First-principles data

Compound & Symmetry & System & Functional & Remark & Average electron effective mass [m0] \\
\hline
Si5GeN8 & Cc & (001) plane strained biaxially by -1% & GFN1-xTB (tight binding) & - & 1.15 \\
lead metastannate & P4mm & - & rev-vdW-DF2 & - & 0.26 \\
anti-PbCl2-type caesium sulfide & - & - & PBEsol & - & 0.29 \\
InSc3O6 & Cm & - & PBEsol & - & 0.62 \\
Pb2HfTiO6 & P4mm & +1.5% biaxial (100) strain at constant perpendicular cell length & r²SCAN & - & 0.62 \\
KNaZn2F6 & Fm-3m & uniaxially strained by +3% along [001] & revPBE+D3(BJ) & - & 0.46 \\
HgBe2SeTe2 & Imm2 & - & PBEsol & - & 0.23 \\
Pb2LaTaO6 & R-3 & - & PBE & - & 0.47 \\
Mg3Cd3Zn2O8 & Pmm2 & (001) plane strained biaxially by -3% & PBE & - & 0.20 \\
SrPbZr2O6 & Pmm2 & -1.6% biaxial strain in the (010) plane & PBEsol & doubtful & 1.22 \\
CsPbI3 & Pm-3m & - & LDA & - & 0.13 \\
forsterite (magnesium orthosilicate) & Pnma & - & PBEsol & - & 0.41 \\
BaPb2Sn3O9 & P4/mmm & uniaxially strained by +3% along [110] & r²SCAN+rVV10 & - & 0.24 \\
SnGeSSe & Pm & +3% biaxial (001) strain at constant perpendicular cell length & r²SCAN+rVV10 & doubtful & 0.30 \\
ScBaPI2 & P-6m2 & 6 GPa & r²SCAN & - & 1.02 \\
Al4TeSe2S & - & freestanding sheet, uniaxially strained in-plane by +2%, normal to a shortest lattice vector & PBEsol & - & 0.46 \\